Computed values

r2SCAN+rVV10 with HSE06 band edges gives Te on the Cd site in ordered Mg0.75Cd0.25Te (space group P-4m2, no. 115) (in the growth that favours it most) a defect formation energy of the +2 charge state for E_F at the valence band edge of 0.39 eV, a defect formation energy of the +1 charge state for E_F at the valence band edge of 0.73 eV, a defect formation energy of the 0 charge state for E_F at the valence band edge of 1.52 eV, a defect formation energy of the -1 charge state for E_F at the valence band edge of 3.22 eV and a defect formation energy of the -2 charge state for E_F at the valence band edge of 4.94 eV.
DFT-HSE06 predicts that the (10-10) face of ordered CuGa0.5Al0.5O2 (space group P-3m1, no. 164) (top layer CuO2, then GaAl, from the bulk band edges) has an IP of 5.99 eV.
DFT-r2SCAN gives the (011) face of MgNb2O4 (space group Pbcm, no. 57) (top layer a half-occupied layer of Nb, then 2 O, from the bulk band edges) an IP of 3.45 eV.
r2SCAN+rVV10 with HSE06 band edges predicts that C on the F site in Sc2CF2 (space group P-3m1, no. 164) (remark: further charges may be stable) has an emission FWHM at 300 K for electron capture in charge state +2 of 0.40 eV.
r2SCAN+rVV10 gives a disordered solid solution of MoxTa1−xSe2 (x = 0.5) (space group P63/mmc, no. 194) an atomic volume of 21.5 Å³/atom.
r2SCAN with HSE06 band edges gives substitutional Fe on the Zn site in zinc-blende ZnS a no-phonon line energy for electron trapping by the defect in charge state +1 of 2.28 eV, an E_rel (e⁻ capture at q = +1) of 0.27 eV, an average vibrational quantum for electron capture by a centre of charge +1 of 31 meV, a lower limit of the Huang-Rhys parameter for electron capture at q = +1 of 8.8, a classical barrier for electron capture by multiphonon emission at a center of charge +1 of 3.69 eV and a PL peak position for radiative electron capture by the +1 charge state of 2.01 eV.
r2SCAN with HSE06 band edges predicts that O on P's site in Be2Ge2AsP3 (space group C2) (site 2b at 0 0.78 0.5) has a 0–0 transition energy for hole capture starting from charge state -1 of 0.87 eV, a reorganization energy for hole capture by the q = -1 defect of 0.29 eV, a mean phonon energy E_ph for capture of a hole by the -1 charge state of 33 meV, a ΔE_b (classical, nonradiative hole capture, q = -1) of 0.28 eV, an emission maximum assuming radiative hole capture by a center of charge -1 of 0.58 eV and an emission linewidth at 300 K for hole capture by the -1 charge state of 0.31 eV.
r2SCAN with HSE06 band edges predicts that Sr vacancy in Sr2LaGaO5 (space group Fmmm) (site 8f at 0.25 0.25 0.25) (remark: further charges may be stable) has an emission FWHM at 300 K for electron capture in charge state -1 of 0.65 eV.
r2SCAN+rVV10 with HSE06 band edges gives Ba on the Ca site in Ba2CaAl2As4 (space group C2/m, no. 12) (in the growth that favours it most) a defect formation energy of the 0 charge state for E_F at the valence band edge of 0.96 eV.
r2SCAN with HSE06 band edges predicts that Al on Zn's site in CdZn2S3 (space group Cc) (site 4a at 0.0 0.42 0.0) has an E(1+/0) - E_VBM of 2.79 eV and an E_CBM - E(1+/0) of 0.03 eV.
DFT-HSE06 gives the (110) face of KAlTe2 (space group I4/mcm, no. 140) (top layer a half-occupied layer of K, then Te, from the bulk band edges) an EA of 1.22 eV.
DFT-r2SCAN gives Hf2NiP (space group P21/m) a formation enthalpy of -1.04 eV per atom.
r2SCAN with HSE06 band edges predicts that Ag vacancy in Ag3Sn2Si3P6 (space group I-43m) (in the growth that favours it most) has a defect formation energy of the 0 charge state for E_F at the valence band edge of 0.01 eV and a defect formation energy of the -1 charge state for E_F at the valence band edge of 0.04 eV.
DFT-HSE06 gives Zr_{i} diffusion in gallium nitride (charge state +2) (remark: this method missed its lab check) a diffusion barrier in the (0 0 1) plane of 1.72 eV.
DFT-HSE06 gives substitutional N on the S site in SrY2S4 (space group Cmcm, no. 63) (site 8f at 0 0.27 0.61) (remark: further charges may be stable) an E(3+/0) - E_VBM of 0.49 eV, an E_CBM - E(3+/0) of 1.75 eV, an E(0/1-) - E_VBM of 0.56 eV and an E_CBM - E(0/1-) of 1.68 eV.
r2SCAN+rVV10 with HSE06 band edges gives Zn vacancy in ZnSnSb2 (space group I-42d) (in the growth that favours it most) (remark: further charges may be stable) a defect formation energy of the 0 charge state for E_F at the valence band edge of 1.36 eV and a defect formation energy of the -2 charge state for E_F at the valence band edge of 1.55 eV.
DFT-r2SCAN predicts that a neutral Na vacancy in low-temperature monoclinic sodium dodecahydro-closo-dodecaborate (Na-rich) has a formation energy of 4.98 eV.
r2SCAN with HSE06 band edges predicts that H in an interstitial position in ordered Mg0.125Zn0.875Se (space group F-43m, no. 216) (in the growth that favours it most) has a defect formation enthalpy with the Fermi energy at midgap of 1.97 eV.
DFT-HSE06 gives substitutional C on the N site in Hf2N2S (space group P-3m1, no. 164) (remark: further charges may be stable) an E(2+/1+) - E_VBM of 0.35 eV, an E_CBM - E(2+/1+) of 1.41 eV, an E(1+/1-) - E_VBM of 0.41 eV and an E_CBM - E(1+/1-) of 1.35 eV.
r2SCAN+U gives the (001) face of Sr2MoO4 (space group Pbca, no. 61) (top layer a half-occupied layer of O, then O, Sr2Mo, O, 2 O and O) an azimuthally averaged tensile surface stress of 0.3 N/m.
DFT-r2SCAN predicts that a neutral O vacancy in magnesium selenite (space group Pnma, no. 62) (site 4c at 0.07 0.25 0.82, O-rich) has a formation energy of 3.22 eV.
DFT-r2SCAN gives the (100) face of SrPdIn4 (space group Cmcm, no. 63) (top layer SrPdIn4, then SrPdIn4) an outward relaxation of surface Pd atoms relative to the slab center of -0.14 Å and an outward relaxation of surface Sr atoms relative to the slab center of 0.10 Å.
r2SCAN with HSE06 band edges predicts that H in an interstitial position in InGa2N3 (space group Cmc21, no. 36) has an E(1+/0) - E_VBM of 2.15 eV and an E_CBM - E(1+/0) of 0.02 eV.
DFT-r2SCAN gives the (101) face of LaMgPdGe2 (space group I-4m2, no. 119) (top layer a half-occupied layer of La, then Pd) a WF of 2.69 eV.